Calculated properties

C$_4$IrZr$_6$ (space group Cmcm); r²SCAN; unscreened plasma energy of free electrons: 2.36 eV; least unscreened plasma energy over polarisations: 1.75 eV; lowest plasmon: 19.05 eV; sunlight absorbed by an opaque piece: 47 %; daylight through a 10 nm film: 33 %; width of hyperbolic range: 0.00 eV
Ba$_2$Ca$_3$Zn$_2$ (space group Cmmm); r²SCAN; quadrupole coupling size (Zn): 1.05 MHz; highest NQR line (Zn): 0.296 MHz
Na2NiPd2O6 (space group C2/m); r2SCAN+U; distance to the next valence band of its spin: 0.17 eV
CaSe$_3$Sn$_2$ (space group Immm); r2SCAN+rVV10; formation energy: -1.0 eV per atom
AuMgTiZn (space group F-43m); r²SCAN (remark: metallic, and in good metals electrons carry most of the heat); bulk over shear modulus: 2.56; longitudinal sound speed: 4.50 km/s; transverse sound speed: 2.28 km/s; mean sound speed: 2.55 km/s; Debye temperature: 299 K; minimum lattice thermal conductivity: 0.78 W/(m K)
Fe$_3$Pt$_5$ (space group Cmmm); r²SCAN; plasma frequency: 2.93 eV; rms Fermi velocity: 3.39 ×10⁵ m/s; resistivity times mean free path: 21.5 ×10⁻¹⁶ Ω m²; lowest plasma frequency: 2.76 eV; highest plasma frequency: 3.11 eV; resistivity times mean free path along best axis: 18.7 ×10⁻¹⁶ Ω m²
BiGa$_2$Sb (space group P-4m2); r2SCAN+rVV10; nearest neighbours (Ga–Sb): 2.66 Å; nearest neighbours (Ga–Bi): 2.72 Å
LaSn$_2$ (space group Cmmm); r²SCAN; permittivity at 633 nm (ε1): -3.4; permittivity at 633 nm (ε2): 17
N$_{12}$Pa$_6$U (space group R-3); r²SCAN; r2SCAN gap without the coupling: 1.75 eV
NbS$_4$Se$_2$V$_2$ (space group P3m1); r2SCAN+rVV10; site moments (Nb): 0.48 μB
KO$_5$TaV (space group C2/c); HSE; theoretical band gap: 2.3 eV
Au$_4$SbY (space group F-43m); r²SCAN; field gradient Vzz (Y): 0.00 ×10²¹ V/m²; field gradient Vzz (Sb): 0.00 ×10²¹ V/m²
CdZnGa4S8 (space group P-4); r²SCAN; mean Bader basin volume (Cd): 19.6 Å³; mean Bader basin volume (Zn): 13.6 Å³; mean Bader basin volume (Ga): 12.5 Å³; mean Bader basin volume (S): 27.9 Å³
Ge$_2$La$_2$Rh (space group C2/m); r²SCAN; interband ε2 (3 eV): 12; interband ε2 (5 eV): 8.8
K2Sc2ZrTe6 (space group C2/m); r2SCAN+rVV10 shifted to the HSE06 gap; refractive index at long wavelengths: 2.89; electronic permittivity: 8.36; refractive index at 589 nm: 3.46; birefringence at long wavelengths: 0.516; birefringence at 589 nm: 0.700; onset of direct absorption at 1 per μm: 1.55 eV
LaMgAgSn2 (space group I-4m2); r²SCAN; states at Fermi level with spin-orbit coupling: 0.60 per eV per atom